Simulation summary

With r²SCAN+rVV10, we obtain for the (110) surface of C2H5CdN3O5S in P-1 (ending in H over H, H, H, O, O, CN and H, from the bulk band edges) an electron affinity of 1.7 eV.

Calculations on the (11-2) surface of C10H8Br4CdN2 in P21/c (ending in Br (out of HBr2) over Cd, HBr2 and N, from the bulk band edges) with HSE06 hybrid DFT yield an electron affinity of 3.0 eV.